crystal	space group	method	magnetization M [μB/atom]
SnO	Pca21	optB86b-vdW	0.0
titanium rhodium iridium arsenide Ti3Rh2IrAs3	#156	r2SCAN	0.0